First-principles data

Fr3Cu3Ta2S8 in C2, no. 5
functional: r2SCAN+rVV10
E_above_hull: 0.0 meV per atom
density: 5.54 g/cc
energy of formation including the spin-orbit interaction: -1.143 eV atom⁻¹